Computed values

compound & experiment & functional & remark & result \\
\hline
AlAs(100) [F-43m] on top of CaS(100) [Fm-3m], lattice match 2 & - & r2SCAN+rVV10 with HSE06 band edges & - & valence band discontinuity ΔEv (positive if higher in AlAs) 1.57 eV; conduction band discontinuity ΔEc (positive if higher in AlAs) 0.158 eV \\
CaF2(110) [Fm-3m] on top of SrMnO3(110) [Pm-3m] & - & r2SCAN+rVV10 with HSE06 band edges & - & valence band discontinuity ΔEv (positive if higher in CaF2) -3.02 eV; conduction band discontinuity ΔEc (positive if higher in CaF2) 4.53 eV \\
ZnO(10-10) [P63mc] on top of 4H SiC(11-20) & - & r2SCAN+rVV10 with HSE06 band edges & - & valence band discontinuity ΔEv (positive if higher in ZnO) -1.78 eV; conduction band discontinuity ΔEc (positive if higher in ZnO) -2.40 eV \\
LiI(111) [Fm-3m] on top of MoS2(0001) [P63/mmc] & - & r2SCAN+rVV10 with HSE06 band edges & - & valence band discontinuity ΔEv (positive if higher in LiI) 0.299 eV; conduction band discontinuity ΔEc (positive if higher in LiI) 3.82 eV \\
MgCl2(0001) [P-3m1] on top of ZnGeN2(100) [Pna21] & - & r2SCAN+rVV10 with HSE06 band edges & - & valence band discontinuity ΔEv (positive if higher in MgCl2) -2.39 eV; conduction band discontinuity ΔEc (positive if higher in MgCl2) 1.35 eV \\
AlP(110) [F-43m] on top of CuAlS2(101) [I-42d] & - & r2SCAN+rVV10 with HSE06 band edges & - & valence band discontinuity ΔEv (positive if higher in AlP) 0.00541 eV; conduction band discontinuity ΔEc (positive if higher in AlP) -0.865 eV \\
Rb2ZnCl4(001) [Pnma] on top of PbTiO3(110) [Pm-3m] & - & r2SCAN+rVV10 with HSE06 band edges & - & valence band discontinuity ΔEv (positive if higher in Rb2ZnCl4) -2.30 eV; conduction band discontinuity ΔEc (positive if higher in Rb2ZnCl4) 0.957 eV \\
P42/mnm MgF2(100) on F-43m GaN(100), fit 2 & - & r2SCAN+rVV10 with HSE06 band edges & - & valence band discontinuity ΔEv (positive if higher in MgF2) -3.79 eV; conduction band discontinuity ΔEc (positive if higher in MgF2) 2.84 eV \\
SiSe2(100) [Ibam] on top of K2SO4(100) [Pnma] & - & r2SCAN+rVV10 with HSE06 band edges & - & valence band discontinuity ΔEv (positive if higher in SiSe2) 0.597 eV; conduction band discontinuity ΔEc (positive if higher in SiSe2) -4.33 eV \\
SrO(100) [Fm-3m] on top of CaO(100) [Fm-3m], lattice match 2 & - & r2SCAN+rVV10 with HSE06 band edges & - & valence band discontinuity ΔEv (positive if higher in SrO) 0.313 eV; conduction band discontinuity ΔEc (positive if higher in SrO) -0.224 eV \\
MoSe2(0001) [P63/mmc] on top of WSe2(0001) [P63/mmc] & the interface of WSe2 with MoSe2: valence band offset 300 meV (WSe2's edge is the higher, monolayer heterobilayer, valence band edge at K, sub-micrometer ARPES) & r2SCAN+rVV10 with HSE06 band edges & - & valence band discontinuity ΔEv (positive if higher in MoSe2) -0.168 eV; conduction band discontinuity ΔEc (positive if higher in MoSe2) -0.182 eV \\
BaF2(110) [Fm-3m] on top of AgScO2(01-12) [R-3m] & - & r2SCAN+rVV10 with HSE06 band edges & - & valence band discontinuity ΔEv (positive if higher in BaF2) -4.13 eV; conduction band discontinuity ΔEc (positive if higher in BaF2) 1.19 eV \\
P41212 SiO2(101) on Fm-3m HfO2(111), fit 2 & - & r2SCAN+rVV10 with HSE06 band edges & - & valence band discontinuity ΔEv (positive if higher in SiO2) -0.186 eV; conduction band discontinuity ΔEc (positive if higher in SiO2) 1.94 eV \\
CaF2(110) [Fm-3m] on top of CsF(100) [Fm-3m] & - & r2SCAN+rVV10 with HSE06 band edges & - & valence band discontinuity ΔEv (positive if higher in CaF2) -0.863 eV; conduction band discontinuity ΔEc (positive if higher in CaF2) 1.28 eV \\
Ba4Ta2O9(0001) [P63/m] on top of InSe(0001) [P63/mmc] & - & r2SCAN+rVV10 with HSE06 band edges & - & valence band discontinuity ΔEv (positive if higher in Ba4Ta2O9) 0.686 eV; conduction band discontinuity ΔEc (positive if higher in Ba4Ta2O9) 5.16 eV \\
AlGaN2(010) [Pmc21] [wurtzite (10-10)] on top of Al4CO4(110) [Cmc21] & - & r2SCAN+rVV10 with HSE06 band edges & - & valence band discontinuity ΔEv (positive if higher in AlGaN2) -0.356 eV; conduction band discontinuity ΔEc (positive if higher in AlGaN2) -1.18 eV \\
Fm-3m LiCl(100) on F-43m InP(100) & - & r2SCAN+rVV10 with HSE06 band edges & - & valence band discontinuity ΔEv (positive if higher in LiCl) -2.97 eV; conduction band discontinuity ΔEc (positive if higher in LiCl) 3.54 eV \\
P-3m1 HfS2(0001) on R-3m KErTe2(10-14) & - & r2SCAN+rVV10 with HSE06 band edges & 4f levels left out & valence band discontinuity ΔEv (positive if higher in HfS2) -1.90 eV; conduction band discontinuity ΔEc (positive if higher in HfS2) -1.70 eV \\
DyCl3(001) [Cmcm] on top of Zn2SnO4(100) [Imma] [spinel (110)] & - & r2SCAN+rVV10 with HSE06 band edges & 4f levels left out & valence band discontinuity ΔEv (positive if higher in DyCl3) -0.341 eV; conduction band discontinuity ΔEc (positive if higher in DyCl3) 1.63 eV \\
NaH(100) [Fm-3m] on top of CsICl2(01-12) [R-3m] & - & r2SCAN+rVV10 with HSE06 band edges & - & valence band discontinuity ΔEv (positive if higher in NaH) 1.52 eV; conduction band discontinuity ΔEc (positive if higher in NaH) 3.21 eV \\
InSe(0001) [P-6m2] on top of RbLuS2(0001) [R-3m] & - & r2SCAN+rVV10 with HSE06 band edges & - & valence band discontinuity ΔEv (positive if higher in InSe) -1.29 eV; conduction band discontinuity ΔEc (positive if higher in InSe) -3.42 eV \\
ZnSe2(110) [Pa-3] on top of MoTe2(0001) [P63/mmc] & - & r2SCAN+rVV10 with HSE06 band edges & - & valence band discontinuity ΔEv (positive if higher in ZnSe2) 0.00813 eV; conduction band discontinuity ΔEc (positive if higher in ZnSe2) 0.452 eV \\
CeO2(111) [Fm-3m] on top of Ag2ZnSiS4(010) [Pc] & - & r2SCAN+rVV10 with HSE06 band edges & - & valence band discontinuity ΔEv (positive if higher in CeO2) -1.63 eV; conduction band discontinuity ΔEc (positive if higher in CeO2) -1.13 eV \\
Ar(111) [Fm-3m] on top of Y3TaO7(110) [C2221] & - & r2SCAN+rVV10 with HSE06 band edges & - & valence band discontinuity ΔEv (positive if higher in Ar) -3.69 eV; conduction band discontinuity ΔEc (positive if higher in Ar) 1.66 eV \\